Computed values

Crystal & Symmetry & Case & Method & Remark & Result \\
\hline
monoclinic HfO2 & P21/c & interstitial Ti, net spin 1 μB at charge +1 and 0 μB at charge 0 & r²SCAN & the spin is unsure; such values missed their lab check & lattice relaxation energy in charge state +1, starting from the relaxed structure of charge state 0 0.71 eV; HR factor, q = +1, starting at the q = 0 geometry 19; effective phonon frequency ħΩ for charge state +1 in the +1/0 configuration coordinate diagram 28 meV; lattice relaxation energy in charge state 0, starting from the relaxed structure of charge state +1 0.64 eV; HR factor, q = 0, starting at the q = +1 geometry 17; effective phonon frequency ħΩ for charge state 0 in the +1/0 configuration coordinate diagram 27 meV \\
α-quartz silica & P3_221, No. 154 & niobium incorporated on the silicon sublattice (NbSi), net spin moment: 2 μB for charge -1, 1 μB for charge -2 & HISS & such values missed their lab check & lattice relaxation energy in charge state -1, starting from the relaxed structure of charge state -2 3.94 eV \\